Calculated properties

Q: What does harmonic transition-state theory on r2SCAN+rVV10//rev-vdW-DF2 give for the reaction Ru(PhEt)* → Ru(cyclo[C(CHCH3)CHCHCHCHCH])* + H* on Ru(10-11) (PhEt: ethylbenzene) (remark: the same calculation in rev-vdW-DF2 missed its lab check on barriers; an adsorbate's ring lies on the surface, and has nearly left its metal)?
A: The lg(k_rev/s⁻¹) at 300 °C, site-normalised, unit coverages is -0.6.

Q: What does harmonic transition-state theory on optB88-vdW//rev-vdW-DF2 give for the reaction CoCp2* → Co(cyclo[CCHCHCHCH])(Cp)* + H* on Co(0001) (remark: the same calculation in rev-vdW-DF2 missed its lab check on barriers; an adsorbate's ring lies on the surface, and has nearly left its metal; it probably has a faster way to split)?
A: The lg(k_rev/s⁻¹) at 300 °C, site-normalised, unit coverages is -3.1.

Task: estimate the harmonic transition-state theory on optB88-vdW//rev-vdW-DF2 result for the reaction Mo((CH3)3CNH)((CH3)3CN)N* + H* → Mo((CH3)3CN)N* + (CH3)3CNH2* on Mo/N-terminated β-Mo2N(001) (remark: the same calculation in rev-vdW-DF2 missed its lab check on barriers; the program warned about an electronic state; the barrier may be far too high, as the path may not begin at the reactant's lowest pose; only an estimate, as no saddle converged).
Answer: lg(k_rev/s⁻¹) at 300 °C, site-normalised, unit coverages 6.0

Q: What does harmonic transition-state theory on optB88-vdW//rev-vdW-DF2 give for the surface reaction SiH4* → SiH3* + H* on NiSi (111), Ni/Si-terminated, carrying 1.9 EtCp per nm² beforehand (slab area 1.54 × 10⁻¹⁴ cm² per cell) (remark: the same calculation in rev-vdW-DF2 missed its lab check on clean surfaces' barriers; the saddle has no imaginary mode on a rigid slab)?
A: The lg(k_rev/s⁻¹) at 300 °C, site-normalised, unit coverages is 0.3 and the log10 of the reactive sticking coefficient at 300 °C, neglecting site blocking by the layer is -1.9.

Task: estimate the harmonic transition-state theory on optB88-vdW//rev-vdW-DF2 result for the reaction SiH2Br* → SiH2* + Br* on Sc/Si-terminated ScSi(010) (axes c < a < b) (remark: the same calculation in rev-vdW-DF2 missed its lab check on barriers; no saddle was found on the path).
Answer: lg(k_rev/s⁻¹) at 300 °C, site-normalised, unit coverages 6.6

Task: estimate the harmonic transition-state theory on rev-vdW-DF2 result for the reaction Si3H8* → SiH3SiH2SiH2* + H* on Si-terminated C54-TiSi2(111) precovered with 4.4 CH3CH(CH3)O per nm² (1.36 nm² cell) (remark: this method missed its lab check on clean surfaces' barriers; the surface itself rearranges; the layer rearranges into a higher form than its reference, and a lower one may exist; the layer has a lower arrangement that the search missed; the saddle has no imaginary mode on a rigid slab; counts from the reactant's rearranged layer; the top may be too high, as its layer is in a higher form than the reactant's; the search may have missed a lower arrangement of the layer; the barrier may be too low, as DFT didn't follow the whole path).
Answer: lg(k_rev/s⁻¹) at 300 °C, site-normalised, unit coverages -2.7

Task: estimate the harmonic transition-state theory on rev-vdW-DF2 result for the reaction Pt(MeCp)(CH3)3* + H* → Pt(MeCp)(CH3)2* + CH4* on Pt(111) (remark: this method missed its lab check on barriers; an adsorbate's ring lies on the surface, and has nearly left its metal).
Answer: lg(k_rev/s⁻¹) at 300 °C, site-normalised, unit coverages -14.5

Q: What does harmonic transition-state theory on r2SCAN+rVV10//rev-vdW-DF2 give for the reaction Ni(tmeda)(CH3)Cl* → Ni(tmeda)Cl* + CH3* on Al-terminated Ni2Al3(10-11) (tmeda: tetramethylethylenediamine) (remark: the same calculation in rev-vdW-DF2 missed its lab check on barriers)?
A: The lg(k_rev/s⁻¹) at 300 °C, site-normalised, unit coverages is 2.0.